Calculated properties

r2SCAN meta-GGA gives Mn4NiIrAs in P4/mmm a B0 of 103 GPa.

r2SCAN meta-GGA gives ScWB4 in Cmmm a B0 of 238 GPa.

r2SCAN meta-GGA predicts that FeOs in P4/nmm has a B0 of 238 GPa.

r2SCAN meta-GGA predicts that CdPo in F-43m has a B0 of 35 GPa.

r2SCAN meta-GGA gives TaRe2C2 in P-3m1 a B0 of 369 GPa.

r2SCAN meta-GGA predicts that Ca3Fe2Pd2As4 in C2/m has a B0 of 80 GPa.

r2SCAN meta-GGA predicts that Zr2MoReN4 in Pmn2_1 has a B0 of 292 GPa.

r2SCAN meta-GGA gives ZrNH in F-43m a B0 of 203 GPa.

r2SCAN meta-GGA gives Bi8IrO15 in P1 a B0 of 42 GPa.

r2SCAN+U gives Ni2MoO5 in I4_1/amd a B0 of 125 GPa.

r2SCAN meta-GGA predicts that Zr3Re3Si2B in P-62m has a B0 of 221 GPa.

r2SCAN meta-GGA gives AlWO4 in Cmmm (NM calculation) a B0 of 263 GPa.

r2SCAN meta-GGA predicts that MgMn3CoNi3 in R-3m has a B0 of 153 GPa.

r2SCAN+rVV10 predicts that Sr3As4O12I2 in R-3 has a B0 of 48 GPa.

r2SCAN meta-GGA predicts that keutschite (AgCu2AsS4) has a B0 of 74 GPa.

r2SCAN+U gives Fe3Ti2SiO10 in P1 a B0 of 116 GPa.

r2SCAN meta-GGA gives CaCO3 in P6_3/mmc a B0 of 81 GPa. In experiments on CaCO3 (calcite, R-3c), the bulk modulus is 73.2 GPa.

r2SCAN+U predicts that Fe2TiO5 in Pm has a B0 of 83 GPa.

r2SCAN meta-GGA gives Fe2WO6 in P-31m a B0 of 236 GPa.

r2SCAN meta-GGA predicts that MnCuGa in Imma has a B0 of 112 GPa.

r2SCAN+U gives Mg3Ni2Mn3O8 in C222 a B0 of 174 GPa.

r2SCAN+U gives orthorhombic YCrO3 a B0 of 207 GPa. Experimentally, it has a bulk modulus of 208.4 GPa.

r2SCAN meta-GGA predicts that Fe5PdSb4 in Cm has a B0 of 86 GPa.

r2SCAN+D4 gives C14H8N2Se in P2_1 a B0 of 10 GPa.

r2SCAN meta-GGA predicts that V3Mn3Fe4Si2C2 in F-43m has a B0 of 169 GPa.

GGA-PBEsol predicts that Ti3BO in Pnma has a B0 of 210 GPa.

r2SCAN meta-GGA predicts that VFe2Ni9 in P-3m1 has a B0 of 222 GPa.

r2SCAN+U+rVV10 predicts that Cu2FeGaRh2O7 in R3m has a B0 of 195 GPa.

r2SCAN+rVV10 gives LiSbBr4 in P2/m a B0 of 17 GPa.

r2SCAN meta-GGA gives Sr2Os2O7 in Fd-3m a B0 of 175 GPa.

r2SCAN+rVV10 predicts that CsBiSe2 in R-3m has a B0 of 37 GPa.

r2SCAN+U predicts that Cs5Fe3O6 in P2_12_12_1 has a B0 of 27 GPa.